DFT results

compound & space group & method & result \\
\hline
LaPd6Al4 & P-6m2 & r²SCAN & C$_{abs}$/V of a small sphere in water (400–700 nm) 20 μm²/μm³; C$_{abs}$/V of a small sphere in water (700–1350 nm) 5.5 μm²/μm³ \\
Y$_{5}$Pd$_{2}$Te$_{2}$ & Cmce, no. 64 & r²SCAN+rVV10 & N(E$_{F}$) 0.84 per eV per atom \\
LaCuGa & P63/mmc & r²SCAN & m(La) 0.12 μB; m(Cu) 0.06 μB; m(Ga) 0.09 μB \\
LiLaOS & P4/nmm, no. 129 & r²SCAN & closest La–O contact distance 2.36 Å; closest Li–S contact distance 2.45 Å \\
CsCrP$_{2}$Se$_{6}$S & C2, no. 5 & r²SCAN+rVV10 & VBM-referenced center of mass of the occupied Se 4p partial DOS -2.27 eV; electron occupation of the 3p subshell per sulfur atom 4.4; VBM-referenced center of mass of the occupied S 3p partial DOS -3.61 eV \\
Ba2SrMg & P4mm & r²SCAN & saturation magnetization 0.013 T; spin polarisation at the Fermi level 33 % \\
GaSnMoO$_{6}$ & P4$_{2}$nm, no. 102 & r²SCAN+U & mean Ga Bader volume 7.1 Å^3; mean Sn Bader volume 9.8 Å^3; mean Mo Bader volume 9.4 Å^3; mean O Bader volume 12.2 Å^3 \\
La$_{2}$PdScO$_{6}$ & C2/m, no. 12 & HSE06 & theoretical minimum direct band gap 2.59 eV \\
Na$_{2}$SrBr$_{4}$ & Imma, no. 74 & r²SCAN+rVV10 shifted to the HSE06 gap & refractive index for 589 nm light polarised parallel to the a-axis 1.67; refractive index for 589 nm light polarised parallel to the b-axis 1.69; refractive index n$_{c}$ at 589 nm 1.68 \\
ordered Ta$_{0.5}$Nb$_{0.5}$PtGa & Pm, no. 6 & r²SCAN & electron occupation of the 5d subshell per tantalum atom 3.8; VBM-referenced center of mass of the occupied Ta 5d partial DOS -2.41 eV; electron occupation of the 4d subshell per niobium atom 4.1; VBM-referenced center of mass of the occupied Nb 4d partial DOS -2.27 eV; electron occupation of the 5d subshell per platinum atom 8.7; VBM-referenced center of mass of the occupied Pt 5d partial DOS -4.34 eV \\
TaNb3Mo8 & Immm & r²SCAN & mean Ta Bader volume 15.7 Å^3; mean Nb Bader volume 14.8 Å^3; mean Mo Bader volume 17.0 Å^3 \\
NaPbTi$_{2}$O$_{6}$ & C2/c, no. 15 & r²SCAN & Fermi-level density of states g(E$_{F}$) in the presence of SOC 0.16 per eV per atom \\
C$_{3}$H$_{5}$N$_{3}$O$_{8}$ & Cmc2$_{1}$, no. 36 & r²SCAN+rVV10 & E$_{hull}$ 747 meV/atom; cohesive energy (E$_{coh}$) 4.08 eV atom⁻¹; calculated density 1.90 g/cm³ \\
Fe4Ni15Ru & P4/mmm & r²SCAN & electric field gradient V$_{zz}$ at Ru 0.47 ×10²¹ V/m²; asymmetry parameter of the electric field gradient at Ru 0.00; Ru NQCC (absolute value) 5.24 MHz; highest ν$_{NQR}$(Ru) 1.57 MHz \\
Ni$_{4}$Pt & I4/m, no. 87 & r²SCAN & d ln M/d ln V 0.76; bulk modulus B 224 GPa \\
HgSb$_{2}$I$_{6}$ & P$\bar{3}$1m, no. 162 & r²SCAN+rVV10 & theoretical lowest direct bandgap including spin-orbit interaction 0.76 eV \\